DFT results

When a surface Ru atom (bonded to H and 9 Ru; level with the adsorbate-free surface's top heavy atom; one of 2 alike) beside reacted MeSH (split into CH3S (on Ru) and H (on Ru)) on bare Ru(0001) (coverage 0.99 per nm²) is calculated with PBEsol ΔSCF on r²SCAN+rVV10 geometries (remark: its lab check passed, but had no case like this; other products may be lower), the BE(Ru 3d5/2) relative to the Fermi edge with single-line experimental calibration is 279.69 eV and the binding energy offset of the ruthenium 3d5/2 photoemission peak from the substrate's own peak is -0.30 eV.